First-principles data

r²SCAN+rVV10 predicts that a slab model of the monoclinic Hf$_{0.5}$Zr$_{0.5}$O$_2$ ($\bar{1}$01) surface (P21/c, free-standing, 12 cation layers) (alternating Hf and Zr planes, bare surfaces) (remark: not checked against measurements; the k-mesh can miss a band edge) has an ionisation energy (mean of both faces) of 6.89 eV, an electron affinity (mean of both faces) of 2.55 eV and a theoretical band gap (counting any surface states) of 4.34 eV.